At the PBE0-D3(BJ) level, the gas-phase reaction Bi(OtBu)3 + HF → BiF(OtBu)2 + tBuOH (remark: not checked against measurements; the saddle lies below the separated products; the reactants first form a complex; the barrier from the reactants' complex may be much higher) shows a Δ‡H (one step, 298 K, from separated reactants) of -43.8 kJ mol⁻¹ and an entropy of activation at 298 K and 1 bar (elementary step, from separated reactants) of -154 J/(mol K).
At the ωB97M-V//PBE0-D3(BJ) level, the gas-phase reaction SnCl3(OiPr) → SnCl3(OH) + propene (remark: not checked against measurements) shows a one-step enthalpic barrier at 298 K of 228.9 kJ mol⁻¹, an activation Gibbs energy ΔG‡ at 298 K and 1 bar for a single step of 225 kJ mol⁻¹, an activation Gibbs energy ΔG‡ at 500 K and 1 bar for a single step of 223 kJ mol⁻¹ and an activation Gibbs energy ΔG‡ at 700 K and 1 bar for a single step of 221 kJ mol⁻¹.
At the CCSD(T)//PBE0-D3(BJ) level, the gas-phase reaction AlMe2(NHiPr) → AlHMe2 + HN=CMe2 (remark: not checked against measurements; the saddle lies below the separated products) shows a one-step enthalpic barrier at 298 K of 140.3 kJ mol⁻¹.
At the ωB97M(2)//PBE0-D3(BJ) level, the gas-phase reaction Rh(EtCp)(CO)2 + H2 → RhH(CO)2 + EtCpH (remark: not checked against measurements; the saddle lies below the separated products; oxidative addition wasn't searched) shows a Δ‡H (one step, 298 K, from separated reactants) of 168.4 kJ mol⁻¹.
According to r2SCAN-D4//PBE0-D3(BJ), the gas-phase reaction Al(CH3CH(CH2)CH3)2F → Al(CH3CH(CH2)CH3)(CH3)F + CH3CHCH2 (remark: the same calculation in ωB97M-V missed its lab check on main-group barriers) has an enthalpy barrier at 298 K for one step of 125.8 kJ mol⁻¹.
At the PW6B95-D3(BJ)//ωB97X-D3(BJ) level, the gas-phase ligand exchange MoCl4 + Si2H6 → MoHCl3 + SiH3SiH2Cl (remark: not checked against measurements) shows an activation enthalpy at 298 K relative to the separated reactants on the triplet surface of 81.6 kJ mol⁻¹.
At the PW6B95-D3(BJ)//ωB97X-D3(BJ) level, the gas-phase abstraction Ru(C2H5)Cp(CO)2 + CH3 → Ru(C2H4)Cp(CO)2 + CH4 (remark: the same calculation in ωB97M-V missed its lab check on activation energies) shows a doublet TS enthalpy relative to isolated reactants (T = 298 K) of 30.3 kJ mol⁻¹.
According to ωB97M(2)//PBE0-D3(BJ), the gas-phase reaction Rh(C5Me5)(CO)2 + NH3 → Rh(NH2)(CO)2 + C5Me5H (remark: not checked against measurements; the saddle lies below the separated products; the barrier from the reactants' complex may be much higher) has a Δ‡H (one step, 298 K, from separated reactants) of 158.4 kJ mol⁻¹.
At the ωB97M-V//PBE0-D3(BJ) level, the gas-phase reaction BEt3 + H2S → BEt2(SH) + C2H6 (remark: not checked against measurements; the barrier from the reactants' complex may be much higher) shows a Δ‡H (one step, 298 K, from separated reactants) of 85.8 kJ mol⁻¹, a GTS − ΣG(separated reactants) at 298 K and 1 bar, one step of 134 kJ mol⁻¹, a GTS − ΣG(separated reactants) at 500 K and 1 bar, one step of 166 kJ mol⁻¹ and a GTS − ΣG(separated reactants) at 700 K and 1 bar, one step of 197 kJ mol⁻¹.
According to ωB97M(2)//PBE0-D3(BJ), the gas-phase reaction Al(OMe)3 + NH3 → Al(NH2)(OMe)2 + MeOH (remark: not checked against measurements; the saddle lies below the separated products; the reactants first form a complex; the barrier from the reactants' complex may be much higher) has a Δ‡H (one step, 298 K, from separated reactants) of -27.8 kJ mol⁻¹.
At the ωB97M-V//PBE0-D3(BJ) level, the gas-phase reaction Sn(iPr)(NMe2)3 → SnH(iPr)(NMe2)2 + MeN=CH2 (remark: not checked against measurements) shows a one-step enthalpic barrier at 298 K of 236.3 kJ mol⁻¹, an activation Gibbs energy ΔG‡ at 298 K and 1 bar for a single step of 239 kJ mol⁻¹, an activation Gibbs energy ΔG‡ at 500 K and 1 bar for a single step of 239 kJ mol⁻¹ and an activation Gibbs energy ΔG‡ at 700 K and 1 bar for a single step of 238 kJ mol⁻¹.
At the r2SCAN-D4//ωB97X-D3(BJ) level, the gas-phase reaction HCl + Si(OH)3(Si(OH)3) → SiH(OH)3 + SiCl(OH)3 (second reactant: a molecular model of an oxygen vacancy, which is an Si-Si bond; surface modeled: silica) (remark: not checked against measurements) shows a H(TS) − H(separated reactants) at 298 K on the singlet (S = 0) surface of 46.0 kJ mol⁻¹.
According to CCSD(T)//PBE0-D3(BJ), the gas-phase reaction Mo(N(CH3)2)4 → MoH(N(CH3)2)3 + CH3NCH2 (remark: the same calculation in ωB97M-V missed its lab check on main-group barriers; the saddle lies below the separated products; the products need a change of spin) has an enthalpy barrier at 298 K for one step of 106.8 kJ mol⁻¹.
At the PW6B95-D3(BJ)//ωB97X-D3(BJ) level, the reaction Nb(N(CH₃)₂)5(g) + SiH₄(g) → Nb(N(CH₃)₂)4(SiH₃)(g) + HN(CH₃)₂(g) (remark: not checked against measurements) shows a H(TS) − H(separated reactants) at 298 K on the singlet (S = 0) surface of 117.3 kJ mol⁻¹.
According to r2SCAN-D4//PBE0-D3(BJ), the gas-phase reaction Hf(N(CH3)2)3Cp → HfH(N(CH3)2)2Cp + CH3NCH2 (remark: the same calculation in ωB97M-V missed its lab check on main-group barriers) has an enthalpy barrier at 298 K for one step of 189.6 kJ mol⁻¹.
According to ωB97M(2)//PBE0-D3(BJ), the gas-phase reaction NCCHO → HCN + CO (remark: the same calculation in ωB97M-V missed its lab check on main-group barriers) has an enthalpy barrier at 298 K for one step of 270.1 kJ mol⁻¹.
According to r2SCAN-D4//PBE0-D3(BJ), the gas-phase reaction Mo(iPr-amd)3 + H2 → MoH(iPr-amd)2 + HiPr-amd (iPr-amd: N,N'-diisopropylacetamidinato) (remark: not checked against measurements; the saddle lies below the separated products; oxidative addition wasn't searched) has a Δ‡H (one step, 298 K, from separated reactants) of 98.7 kJ mol⁻¹.
According to PBE0-D3(BJ), the gas-phase reaction Ba(OiPr)2 → Ba(OH)(OiPr) + propene (remark: not checked against measurements) has a one-step enthalpic barrier at 298 K of 249.5 kJ mol⁻¹ and a molar entropy of activation for one step at 298 K and 1 bar of 2 J/(mol K).
According to CCSD(T)//ωB97X-D3(BJ), the bimolecular gas-phase exchange Ga(CH₃)₃ + Si₂H₆ → GaH(CH₃)₂ + CH₃SiH₂SiH₃ (remark: not checked against measurements; its basis overbinds saddles with such heavy atoms, so the barrier is probably too low) has a H(TS) − H(separated reactants) at 298 K on the singlet (S = 0) surface of 109.5 kJ mol⁻¹.
According to PBE0-D3(BJ)//ωB97X-D3(BJ), the gas-phase reaction HfI4 + Si(OCH3)(OSiH3)3 → Hf(OSi(OSiH3)3)I3 + CH3I (second reactant: a molecular model of a methoxy group; surface modeled: silica) (remark: not checked against measurements; another of the model's groups binds in the highest saddle, which may lie too low) has a H(TS) − H(separated reactants) at 298 K on the singlet (S = 0) surface of 115.8 kJ mol⁻¹.
According to ωB97M(2)//PBE0-D3(BJ), the gas-phase reaction Ta(OMe)5 → TaH(OMe)4 + HCHO (remark: not checked against measurements; the saddle lies below the separated products) has a one-step enthalpic barrier at 298 K of 199.8 kJ mol⁻¹.
At the ωB97M(2)//PBE0-D3(BJ) level, the gas-phase reaction Ga(Me-amd)3 + H2O → Ga(OH)(Me-amd)2 + HMe-amd (Me-amd: N,N'-dimethylacetamidinato) (remark: not checked against measurements; the saddle lies below the separated products; the reactants first form a complex; the barrier from the reactants' complex may be much higher) shows a Δ‡H (one step, 298 K, from separated reactants) of -49.4 kJ mol⁻¹.
According to CCSD(T)//PBE0-D3(BJ), the gas-phase reaction SiCl3(O2CH) → SiHCl3 + CO2 (remark: not checked against measurements) has a one-step enthalpic barrier at 298 K of 245.6 kJ mol⁻¹.
At the ωB97M(2)//PBE0-D3(BJ) level, the gas-phase reaction Zn(OMe)2 → ZnH(OMe) + HCHO (remark: not checked against measurements) shows a one-step enthalpic barrier at 298 K of 158.9 kJ mol⁻¹.
At the r2SCAN-D4//ωB97X-D3(BJ) level, the gas-phase ligand exchange Ru(C2H5)Cp(CO)2 + BH3 → RuHCp(CO)2 + BH2CH2CH3 (remark: not checked against measurements; part of the path wasn't followed, so the barrier may be higher) shows a H(TS) − H(separated reactants) at 298 K on the singlet (S = 0) surface of 73.2 kJ mol⁻¹.
At the r2SCAN-D4//PBE0-D3(BJ) level, the gas-phase reaction Ga(OtBu)3 + H2S → Ga(OtBu)2(SH) + tBuOH (remark: not checked against measurements; the saddle lies below the separated products; the reactants first form a complex; the barrier from the reactants' complex may be much higher) shows a Δ‡H (one step, 298 K, from separated reactants) of -35.2 kJ mol⁻¹.
At the ωB97M(2)//PBE0-D3(BJ) level, the gas-phase reaction Al(NEtMe)3 → Al(NHMe)(NEtMe)2 + C2H4 (remark: not checked against measurements) shows a one-step enthalpic barrier at 298 K of 283.8 kJ mol⁻¹.
According to CCSD(T)//PBE0-D3(BJ), the gas-phase reaction SbH2(vinyl) → SbH + C2H4 (remark: not checked against measurements; the products need a change of spin) has a one-step enthalpic barrier at 298 K of 139.2 kJ mol⁻¹.
According to r2SCAN-D4//PBE0-D3(BJ), the gas-phase reaction SnH3(nPr) → SnH4 + propene (remark: not checked against measurements) has a one-step enthalpic barrier at 298 K of 307.7 kJ mol⁻¹.
At the ωB97M-V//ωB97X-D3(BJ) level, the gas-phase reaction CoCp(CO)2 + C6H5OH → Co(OC6H5)(CO)2 + CpH (second reactant: a molecular model of a phenolic hydroxyl; surface modeled: an oxidised carbon mask, or a resist) (remark: not checked against measurements; the saddle lies below the separated products) shows an activation enthalpy at 298 K relative to the separated reactants on the triplet surface of 83.5 kJ mol⁻¹.
According to r2SCAN-D4//ωB97X-D3(BJ), the gas-phase abstraction Ir(EtCp)(chd) + CH3 → Ir(cyclo[C(CH2CH2)CHCHCHCH])(chd) + CH4 (chd: 1,3-cyclohexadiene) (remark: the same calculation in ωB97M-V missed its lab check on activation energies) has a doublet TS enthalpy relative to isolated reactants (T = 298 K) of 43.4 kJ mol⁻¹.
According to ωB97M-V//PBE0-D3(BJ), the gas-phase reaction SnF4 + H2S → SnF3(SH) + HF (remark: not checked against measurements; the barrier from the reactants' complex may be much higher) has a Δ‡H (one step, 298 K, from separated reactants) of 11.4 kJ mol⁻¹, a GTS − ΣG(separated reactants) at 298 K and 1 bar, one step of 52 kJ mol⁻¹, a GTS − ΣG(separated reactants) at 500 K and 1 bar, one step of 81 kJ mol⁻¹ and a GTS − ΣG(separated reactants) at 700 K and 1 bar, one step of 110 kJ mol⁻¹.